## K₂RhTl in Fm-3m, cubic
DFT (r2SCAN) results
maximum local magnetic moment: 0.91 μ_B
Js: 0.00 T
modulus of the electron spin polarization P(EF): 0.0 %
E(lowest non-FM order) − E(FM): -4.2 meV per magnetic atom

## CsLu₃F₁₀ in P-6m2, hexagonal
DFT (r2SCAN) results
cell volume per atom: 16.9 Å^3/atom

## PtIBr in Pc, monoclinic
r2SCAN+rVV10 results
enthalpy of formation: -0.19 eV/atom

## CsCuCdTe₂ in Cmme, orthorhombic
r2SCAN+rVV10 results
bulk modulus B0: 20 GPa

## Mg₃Mn₄O₈ in R-3m, rhombohedral
r2SCAN+U results
calculated E_gap: 1.37 eV

## LiMn₂TeO₆ in Pnn2, orthorhombic
DFT (r2SCAN) results
ρ: 5.13 g/cm^3
energy relative to competing phases: 85 meV per atom
cohesive energy: 4.48 eV/atom

## RhCu₂ in P-3m1, trigonal
DFT (PBEsol) results
cell volume per atom: 12.2 Å^3/atom

## RbKPtC₂ in P3m1, trigonal
r2SCAN+rVV10 results
cell volume per atom: 24.5 Å^3/atom